DFT results

IrRuNb₂O₈ in Cmmm, #65, uniaxial [010] strain of -1.5% by PBE => volume 11.4 Å³/atom